First-principles data

diffusion of Ga through the fcc Rh lattice / RPBE (remark: the same calculation in r2SCAN missed its lab check) / E(substitutional Ga) − E(most stable Ga state there): 0.00 eV / energy of the Ga–vacancy complex on Rh sites above the most stable Ga configuration there: 1.60 eV
grain-boundary diffusion of Ga along the (10$\bar{1}$2)[1$\bar{2}$10] symmetric tilt boundary of hcp Ru / RPBE (remark: the same calculation in r2SCAN missed its lab check) / E(substitutional Ga) − E(most stable Ga state there): 0.00 eV / energy of the Ga–vacancy complex on Ru sites above the most stable Ga configuration there: 1.20 eV / interstitial or interstitialcy Ga defect energy, with the most stable Ga state there as zero: 3.52 eV